DFT results

Q: What does r2SCAN meta-GGA give for an excess chlorine atom in a-Ru$_{70}$Ta$_{30}$ (in one cell, at the most stable site, with nearby atoms Ru 2.30, Ru 2.35, Ru 2.41, Ta 2.51, Ta 2.59, Ru 2.74, Ta 3.00, Ta 3.06 Å away) (remark: a most stable site has a host atom moved to another place, and a lower one may have been missed; a learned potential made the glass)?
A: The vibrational frequency of Cl in the fixed host (lowest of three modes) is 177 cm⁻¹, the vibrational frequency of Cl in the fixed host (middle of three modes) is 242 cm⁻¹ and the vibrational frequency of Cl in the fixed host (highest of three modes) is 316 cm⁻¹.